Computed values

When VTiCN (R3m) (+1.2% uniaxial strain along [0001]) is calculated with DFT (PBE), the mean density of states in a window of roughly ±0.2 eV centred on EF is 0.428 states/eV per atom and the mean magnitude of the group velocity on the Fermi surface is 4.140 10⁵ m/s.

We ran SCAN on Nb₂ZrCN₂ (Immm, No. 71) and found that its mean density of states in a window of roughly ±0.2 eV centred on EF is 0.360 states/eV per atom.